{"formula": "Al5As2N3", "sg": "C2", "xc": "hybrid DFT (HSE06)", "mean distance from Al to its 2 nearest neighbours [Å]": 1.942}
{"formula": "Al3GaLa3", "sg": "Imm2", "xc": "DFT (r2SCAN)", "mean distance from Al to its 2 nearest neighbours [Å]": 2.581}
{"formula": "Al4As2GaN3", "sg": "P1", "xc": "hybrid DFT (HSE06)", "mean distance from Al to its 2 nearest neighbours [Å]": 1.933}
{"formula": "AlGa5Sr4", "sg": "Amm2", "xc": "DFT (r2SCAN)", "mean distance from Al to its 2 nearest neighbours [Å]": 2.543}
{"formula": "Al2Ga2La3", "sg": "Immm", "xc": "DFT (r2SCAN)", "mean distance from Al to its 2 nearest neighbours [Å]": 2.568}